| formula | space group | method | E_form [eV atom⁻¹] | experiment |
|---|---|---|---|---|
| CoBr2 | Ibam, No. 72 | r2SCAN+U | -0.7 | CoBr2 (P-3m1): formation enthalpy = -55 kcal/mol (298 K) |